niobium trialuminide (NbAl$_3$) in I4/mmm, D0₂₂-type, [1-10] shear on (110), only the resolved shear stress nonzero; r²SCAN (remark: this method missed its lab check; in r2SCAN an instability sets in before the peak); theoretical strength in shear τ$_{th}$ (first local maximum of the Cauchy stress): 12.8 GPa; ratio of ideal shear strength to shear modulus: 0.154
nickel trialuminide (NiAl$_3$) in Pnma, cementite-type structure, axes c < a < b, in shear on (110) along [001], other stresses relaxed; RPBE (remark: the same calculation in r2SCAN missed its lab check; the crystal gives way abruptly); theoretical strength in shear τ$_{th}$ (first local maximum of the Cauchy stress): 6.93 GPa
CdTe in F-43m, in shear on (001) along [100], other stresses relaxed; RPBE (remark: the same calculation in r2SCAN missed its lab check); theoretical strength in shear τ$_{th}$ (first local maximum of the Cauchy stress): 4.61 GPa
germanium telluride (GeTe) in R3m, polar rhombohedral phase, (11-20)[-1101] shear, remaining stresses relaxed; r²SCAN (remark: this method missed its lab check; the structure may change to another form before the highest stress); theoretical strength in shear τ$_{th}$ (first local maximum of the Cauchy stress): 2.72 GPa; ratio of ideal shear strength to shear modulus: 0.072
Ni3Sn4 in C2/m, Ni3Sn4-type structure, axes b < c < a, β = 105°, in shear on (001) along [010], other stresses relaxed; r²SCAN (remark: this method missed its lab check); theoretical strength in shear τ$_{th}$ (first local maximum of the Cauchy stress): 9.11 GPa; ratio of ideal shear strength to shear modulus: 0.136
silicon nitride (Si$_3$N$_4$) in P31c, α-Si$_3$N$_4$-type structure, sheared in the [-12-10] direction on (0001) planes, other five stress components relaxed; r²SCAN (remark: this method missed its lab check; the indices depend on the axes' setting, which may be turned 180° about c from the usual one; the crystal gives way abruptly); theoretical strength in shear τ$_{th}$ (first local maximum of the Cauchy stress): 36.4 GPa
titanium trialuminide (TiAl$_3$) in I4/mmm, D0₂₂-type, [010] shear on (001), only the resolved shear stress nonzero; r²SCAN (remark: this method missed its lab check); theoretical strength in shear τ$_{th}$ (first local maximum of the Cauchy stress): 17.0 GPa; ratio of ideal shear strength to shear modulus: 0.161
gallium oxide (Ga$_2$O$_3$) in R-3c, α-Al2O3 structure type, shear plane (0001), shear direction [-1100], other σ$_{ij}$ = 0; RPBE (remark: the same calculation in r2SCAN missed its lab check; in r2SCAN an instability sets in before the peak); theoretical strength in shear τ$_{th}$ (first local maximum of the Cauchy stress): 8.52 GPa
zirconium disulfide (ZrS$_2$) in P-3m1, 1T polytype, shear on the (0001) plane along [2-1-10], all other stress components relaxed; rev-vdW-DF2 (remark: the same calculation in r2SCAN+rVV10 missed its lab check; the indices depend on the axes' setting, which may be turned 180° about c from the usual one); theoretical strength in shear τ$_{th}$ (first local maximum of the Cauchy stress): 0.56 GPa
iron monoaluminide (FeAl) in Pm-3m, under (112)[-1-11] shear, all other stress components relaxed; GGA-PBEsol (remark: the same calculation in r2SCAN missed its lab check; in r2SCAN an instability sets in before the peak); theoretical strength in shear τ$_{th}$ (first local maximum of the Cauchy stress): 12.7 GPa
aluminum nitride (AlN) in P6$_3$mc, ordered alloy with B substituting for 1 of 2 Al atoms, wurtzite structure, neutral AlBN$_2$ supercell, space group Cm, B occupying complete (0001) planes, sheared on (10-10) along [-12-10], all other stress components relaxed; HSE06 on r2SCAN geometries (remark: not checked against measurements; the cell distorts with no load, and only one orientation of that was followed; B has broken a bond, so the cell is no longer wurtzite; earlier instabilities weren't tested); theoretical shear strength estimated at the r2SCAN peak-stress strain: 7.32 GPa
tantalum disilicide (TaSi$_2$) in P6$_2$22, C40 structure, (11-20)[0001] shear, all other stress components relaxed; r²SCAN (remark: this method missed its lab check); theoretical strength in shear τ$_{th}$ (first local maximum of the Cauchy stress): 23.4 GPa; ratio of ideal shear strength to shear modulus: 0.155
BeTe in F-43m, in shear on (111) along [11-2], other stresses relaxed; r²SCAN (remark: this method missed its lab check; another distortion may set in much earlier; the crystal gives way abruptly); theoretical strength in shear τ$_{th}$ (first local maximum of the Cauchy stress): 7.10 GPa
beryllium selenide (BeSe) in F-43m, under (111)[1-10] shear, all other stress components relaxed; GGA-PBEsol (remark: the same calculation in r2SCAN missed its lab check); theoretical strength in shear τ$_{th}$ (first local maximum of the Cauchy stress): 9.55 GPa
Pd$_2$Al$_3$ in P-3m1, D5₁₃ structure, (0001)[-12-10] shear, all other stress components relaxed; r²SCAN (remark: this method missed its lab check; the indices depend on the axes' setting, which may be turned 180° about c from the usual one); theoretical strength in shear τ$_{th}$ (first local maximum of the Cauchy stress): 10.3 GPa; ratio of ideal shear strength to shear modulus: 0.140
gallium antimonide (GaSb) in F-43m, (111)[11-2] shear superimposed on a constant hydrostatic tensile stress of 2 GPa, other stress components relaxed, stress and strain relative to the hydrostatic state; GGA-PBEsol (remark: not checked against measurements); theoretical strength in shear τ$_{th}$ (first local maximum of the Cauchy stress): 3.41 GPa; shear strain (engineering) at peak stress: 28 %
zinc telluride (ZnTe) in F-43m, under (111)[-1-12] shear, all other stress components relaxed; r²SCAN (remark: this method missed its lab check); theoretical strength in shear τ$_{th}$ (first local maximum of the Cauchy stress): 6.63 GPa; ratio of ideal shear strength to shear modulus: 0.331